{"formula": "BeSiN2", "sg": "Pmc21", "case": "interstitial H", "xc": "DFT-r2SCAN", "remark": "in a cell of 24 atoms", "H–host binding energy for a single guest atom [eV]": -3.51, "relaxation volume Ω_rel of an interstitial hydrogen atom [Å³]": 2.8}
{"formula": "SrLaScSiO6", "sg": "R3", "case": "H_i defect", "xc": "DFT-r2SCAN", "H–host binding energy for a single guest atom [eV]": -3.22, "relaxation volume Ω_rel of an interstitial hydrogen atom [Å³]": 4.8, "difference in total cell magnetic moment (with minus without one interstitial H atom) [Bohr magnetons]": 1}